| Compound | Symmetry | Case | Theory | Remark | Result |
|---|---|---|---|---|---|
| LaYOs4 | F-43m | 1 + 1 superlattice | DFT (r2SCAN) | - | average DOS within approximately ±0.4 eV of the Fermi level 1.052 states/eV per atom; Γ-point frequency of the computational cell's topmost phonon branch 194.5 cm^-1 |
| orthorhombic MoWGe$_{4}$ (molybdenum tungsten germanide) | Cmmm | 1 + 1 superlattice | hybrid DFT (HSE06) | - | average DOS within approximately ±0.4 eV of the Fermi level 0.124 states/eV per atom |
| Pt2InGaSi2 | P-4m2 | 1 + 1 superlattice | hybrid DFT (HSE06) | - | average DOS within approximately ±0.4 eV of the Fermi level 0.265 states/eV per atom |
| WC-type MoN | P-6m2 | - | AM05 | - | average DOS within approximately ±0.4 eV of the Fermi level 0.537 states/eV per atom |
| orthorhombic ditungsten boride (W$_{2}$B) | Pbcn | - | hybrid DFT (HSE06) | - | average DOS within approximately ±0.4 eV of the Fermi level 0.323 states/eV per atom |
| trigonal MgCo$_{2}$Zn$_{3}$Sn$_{2}$ intermetallic | P3m1 | - | DFT (r2SCAN) | - | average DOS within approximately ±0.4 eV of the Fermi level 0.464 states/eV per atom |
| NiAs-type titanium monoselenide | - | - | DFT (r2SCAN) | - | average DOS within approximately ±0.4 eV of the Fermi level 0.672 states/eV per atom |
| cubic Ni$_{6}$SiGe | Fm$\bar{3}$m | 1 + 1 superlattice | DFT (r2SCAN) | - | average DOS within approximately ±0.4 eV of the Fermi level 0.627 states/eV per atom |
| orthorhombic Ta$_{2}$Mo$_{2}$CoIrRh$_{2}$ | Pmmm | 1 + 1 superlattice | r2SCAN+rVV10 | - | average DOS within approximately ±0.4 eV of the Fermi level 0.761 states/eV per atom |
| rhombohedral CoPdMnNi intermetallic | R3m | 1 + 1 superlattice | vdW-DF-cx | doubtful | average DOS within approximately ±0.4 eV of the Fermi level 1.512 states/eV per atom; spin polarization near the Fermi level -18.92 %; maximum spin magnetic moment on a single atom 1.146 μB |
| cubic PtMg$_{3}$ intermetallic | Pm$\bar{3}$m | - | DFT (PBEsol) | - | average DOS within approximately ±0.4 eV of the Fermi level 0.343 states/eV per atom; G$_{Hill}$ 39.31 GPa; E$_{Hill}$ 101.3 GPa; elastic stiffness c11 107.1 GPa; elastic stiffness c12 66.03 GPa; elastic stiffness c44 60.58 GPa |
| Ni3Bi | Pm-3m | - | hybrid DFT (HSE06) | - | average DOS within approximately ±0.4 eV of the Fermi level 0.550 states/eV per atom |
| trigonal TaNbTe$_{4}$ (tantalum niobium telluride) | P3m1 | 2 + 2 superlattice | HSEsol | - | average DOS within approximately ±0.4 eV of the Fermi level 0.640 states/eV per atom |
| tetragonal HfMn$_{2}$P$_{2}$ (hafnium manganese phosphide) | I4/mmm | - | OFR2 | - | average DOS within approximately ±0.4 eV of the Fermi level 0.710 states/eV per atom |
| CoSi | Pnma | - | DFT (r2SCAN) | - | average DOS within approximately ±0.4 eV of the Fermi level 0.472 states/eV per atom |
| LaYIr2Zn | Pmmn | 2 + 2 superlattice | DFT (r2SCAN) | - | average DOS within approximately ±0.4 eV of the Fermi level 0.525 states/eV per atom |